Crystal  Case  Theory  Remark  Result
C11b MoSi2(110) / one sheet of h-BN / C11b MoSi2(110) junction  listed from the bottom up, matched at 1:3:1 surface cells, strained by up to 2.2%, close-packed rows parallel, taking the sheet's zigzag rows  LAK + Landauer transport  the same calculation in r2SCAN missed its lab check on sharp joins of pure metals; an idealized interface; sensitive to the cell, as the crystal has few channels  AR 41.4 fΩ m²; average probability of electron reflection 81.4 %; G/A (Landauer) 0.01964 ×10¹⁵ S/m²
the bcc Mo(110) / Sc-terminated C15 Al2Sc(111) junction  listed from the bottom up, matched at 14:4 surface cells, strained by up to 1.9%, close-packed rows parallel  PBEsol + Landauer transport  the same calculation in r2SCAN missed its lab check on sharp joins of pure metals; an idealized interface  AR 1.87 fΩ m²; ⟨R⟩ for electrons impinging from the bottom Mo lead 73.9 %; ⟨R⟩ from the top Al₂Sc side 42.6 %; G/A (Landauer) 0.3114 ×10¹⁵ S/m²
C54 TiSi2(001) / 7.7 N atoms per nm² / bcc Mo(110) junction  lowermost crystal listed first, lattice-matched at 4:11 surface cells with up to 2% strain, close-packed rows rotated in plane by 13° from the preceding crystal's, axes a, b, c in order of increasing length  r2SCAN + Landauer transport  this method missed its lab check on sharp joins of pure metals; an idealized interface; a lower structure may exist  AR 1.96 fΩ m²; average electron reflection probability R from the lower TiSi₂ side 43.6 %; mean reflection coefficient for electrons arriving from the top Mo layer 73.9 %; G/A (Landauer) 0.3003 ×10¹⁵ S/m²
Σ33 (441)[1-10] symmetric tilt grain boundary in bcc Ta  -  PBEsol + Landauer transport  the same calculation in r2SCAN missed its lab check; may depend on the cell's size  AR 0.720 fΩ m²; average probability of electron reflection 55.9 %; G/A (Landauer) 0.7763 ×10¹⁵ S/m²